* Ba4 Fe2 O11 Y2 (Pmc2₁), gap: own, wavelength: 248, period: 100, width: 30, height: 150: r²SCAN+U, with independent particles Re(ñ) of the film at 248 nm 1.93, 248 nm k value of the film 0.49
* Mg1 O5 V2 (Cmcm), gap: own, wavelength: 248, period: 100, width: 30, height: 150: r²SCAN, with independent particles Re(ñ) of the film at 248 nm 2.68, 248 nm k value of the film 0.55